DFT results

KNaLaNbO5 (100) (P4/nmm), t_film = 11.5 Å; HSE12s; computed smallest direct gap: 4.296 eV
InSbTe4 (C2/m), (010) surface, 4.3 Å film; r²SCAN; CBM depth below vacuum: 4.06 eV
BaCaCdPAs (110) (Cmc21), t_film = 12.7 Å; HSE06 (remark: doubtful: it includes the strain energy of another functional's geometry); surface energy: 0.87 J m⁻²
FrCdI3 (C2/m), (110) surface, 17.4 Å film; HISS+SOC; computed smallest direct gap: 4.006 eV
Ca6Ti11SbO24 (Cm); SG4; electronic DOS in a window of about ±0.4 eV centered on the Fermi energy: 0.399 states/eV per atom
InSbO3 (R-3), 2D sheet, layer number N = 1; HSEsol; computed smallest direct gap: 4.632 eV
Nb2Mo5W (Immm); PBEsol; atomic volume: 15.9 Å³ per atom
BaMgH4 (Cmcm), (110) surface, 11.8 Å film; PBEsol; surface energy: 0.62 J m⁻²
CuAgSb2S4 (Pmn21); r²SCAN; atomic volume: 22.4 Å³ per atom
PdZn3 (I4/mmm), neutral missing zinc atom (site 1 of 2), simulation box of 36 atoms; r²SCAN; electronic DOS in a window of about ±0.4 eV centered on the Fermi energy: 0.252 states/eV per atom
Rb2VMnF6 (Fm-3m), neutral missing fluorine atom, simulation box of 30 atoms; HSE06; computed max. energy gap near E_F: 1.900 eV; computed occupied-unoccupied gap: 1.900 eV; net μ_spin per cell: 5 μB; maximum local spin moment: 4.639 μB
Zr4MoIn3 (P4/mmm), zirconium-site tantalum (13-fold site), site fraction 1/16; r²SCAN; length of lattice vector a: 3.360 Å; c-axis length: 15.06 Å; mean dopant–neighbour distance over the 13 closest atoms: 3.042 Å; relative change in mean atomic volume: -0.741 %
TiCoPtGa (100) (I-4m2), t_film = 9.6 Å; r²SCAN; average nearest-neighbor distance: 2.524 Å; film thickness t from the outermost nuclear positions: 8.349 Å; shortest interatomic distance: 2.453 Å
MgLaZnIn2 (I-4m2), neutral missing magnesium atom, simulation box of 25 atoms; PBEsol; electronic DOS in a window of about ±0.4 eV centered on the Fermi energy: 0.467 states/eV per atom
Hf6PtSn (Pm-3), platinum-site copper, site fraction 1/4; r²SCAN; length of lattice vector a: 5.473 Å; mean dopant–neighbour distance over the 12 closest atoms: 3.066 Å; relative change in mean atomic volume: 0.067 %
Re2SeTe3 (P-1); rVV10; incompressibility: 46 GPa
NbPd2 (010) (Immm), t_film = 7.8 Å; BLYP; electronic DOS in a window of about ±0.2 eV centered on the Fermi energy: 0.888 states/eV per atom
RuCuAl3 (110) (I4mm), t_film = 6.6 Å; PBEsol; surface energy: 1.44 J m⁻²
HfTi2Ir2PdZnIn2 (Amm2); r²SCAN; average distance between Hf and its 13 nearest neighbours: 2.984 Å
stannite Cu2CdGeSe4, germanium-site tin, site fraction 1/8; PBEsol; computed occupied-unoccupied gap: 0.000 eV
ErPd2Si2 (I4/mmm); HSE12s; electronic DOS in a window of about ±0.2 eV centered on the Fermi energy: 0.374 states/eV per atom; spin polarization ratio near the Fermi energy: -4.39 %; maximum local spin moment: 3.038 μB; vs measured: ordered moment = 8.8 μB (for Er)
MgZn5O6 (P2); mBJ; computed max. energy gap near E_F: 2.885 eV; computed occupied-unoccupied gap: 2.885 eV
Pd2Si (P31m), Bi substituting for Pd (4-fold site), 1 in 18; r²SCAN+SOC; electronic DOS in a window of about ±0.4 eV centered on the Fermi energy: 0.261 states/eV per atom
Nb4Rh (R-3m), neutral carbon in an interstitial position, simulation box of 35 atoms; PBEsol; electronic DOS in a window of about ±0.4 eV centered on the Fermi energy: 0.876 states/eV per atom